| compound | symmetry | functional | result |
|---|---|---|---|
| AgSO4·H2O | P-1, no. 2 | r2SCAN shifted to the HSE06 gap | n(589 nm) at 25° from the b axis 1.91; RI at 589 nm (61° from the c axis) 2.24; real part of the refractive index at 589 nm with the electric field 36° off the a axis 2.85 |
| AgPbAsS3 | P21/c | r2SCAN shifted to the HSE06 gap | RI at 589 nm (22° from the c axis) 3.17; refractive index n along [010] at λ = 589 nm 3.30; real part of the refractive index at 589 nm with the electric field 22° off the a axis 3.42 |
| copper silver sulfide | Pnma, no. 62 | r2SCAN shifted to the HSE06 gap | n_a(589 nm) 3.21; refractive index n along [010] at λ = 589 nm 3.65; refractive index for 589 nm light polarised parallel to the c-axis 3.21 |
| Rb3ScBi2 | Ibam | r2SCAN shifted to the HSE06 gap+SOC | n_a(589 nm) 3.05; refractive index n along [010] at λ = 589 nm 2.89; refractive index for 589 nm light polarised parallel to the c-axis 2.69 |
| Tl2BiInBr6 | R3, no. 146 | r2SCAN+rVV10 shifted to the HSE06 gap | n_o(589 nm) 2.56; refractive index for 589 nm light polarised parallel to the c-axis 2.48 |
| Ba2Mg2Bi3 | C2/m, no. 12 | r2SCAN+rVV10 shifted to the HSE06 gap | RI at 589 nm (52° from the c axis) 3.81; refractive index n along [010] at λ = 589 nm 3.92; real part of the refractive index at 589 nm with the electric field 16° off the a axis 4.24 |
| BaPdO3 | P63mc, no. 186 | r2SCAN shifted to the HSE06 gap | n_o(589 nm) 2.30; refractive index for 589 nm light polarised parallel to the c-axis 2.62 |
| Sc2SnS4 | Cmcm | r2SCAN shifted to the HSE06 gap | n_a(589 nm) 3.34; refractive index n along [010] at λ = 589 nm 3.26; refractive index for 589 nm light polarised parallel to the c-axis 3.18 |